Simulation summary

With LDA on r2SCAN+rVV10 geometries, we obtain for a free-standing (111) film of 4 cation layers cut from polar orthorhombic (Pca21) HfO2 (polar axis c, with 4 H2O taken up on each face and 1 × (H⁺ taken off on the positive face and H⁺ added on the negative face) per 45 Å² cell) (remark: not checked against measurements) a surface energy (mean of both faces, relative to the crystal and free H2O at 0 K) of -0.74 J/m², an energy relative to the bulk monoclinic (P21/c) phase and free H2O at 0 K of -211.8 meV per cation, an energy of the crystal that it was cut from relative to the bulk monoclinic (P21/c) phase of 48.6 meV per cation and an energy change from the bare film (per cell, taking up H2O, negative if favorable) of -13.319 eV.
With r2SCAN on r2SCAN+rVV10 geometries, we obtain for a polar o-phase (Pca21) Hf0.5Zr0.5O2 (011) film with 8 layers of metal ions and vacuum on both sides (polar axis c, Hf and Zr in alternate planes, with 1 × (O replaced by N on the positive face and H⁺ added on the negative face) per 37 Å² cell) (remark: not checked against measurements) a surface energy (mean of both faces, relative to the crystal and free NH3 and H2O at 0 K) of 1.89 J/m², an energy relative to the bulk monoclinic (P21/c) phase and free NH3 and H2O at 0 K of 606.3 meV per cation and an energy of the crystal that it was cut from relative to the bulk monoclinic (P21/c) phase of 54.6 meV per cation.
Calculations on a vacuum-separated ZrO2 (-101) slab containing 16 cation layers and constructed from the monoclinic structure (space group P21/c) (bare) with LDA on r2SCAN+rVV10 geometries (remark: not checked against measurements) yield a surface energy (mean of both faces) of 1.52 J/m², an energy relative to the bulk monoclinic (P21/c) phase of 209.4 meV per cation and a magnitude of the difference between its faces' vacuum levels of 0.00 eV.